Simulation summary

We ran LAK on r²SCAN geometries on an O atom (bonded to 2 In, 1 Ga and 1 Zn; 2.73 Å from the defect) at an O vacancy (charge 0; the missing O was bonded to 1 In, 2 Ga and 1 Zn; nearest metals Ga at 1.5 Å, Ga at 1.7 Å, Zn at 2.2 Å, In at 2.4 Å and Ga at 3.5 Å) in InGaZnO4 with an amorphous structure (remark: such values missed their lab check; a learned potential made the glass) and found that its ¹⁷O QCC (C_Q) is -1.82 MHz.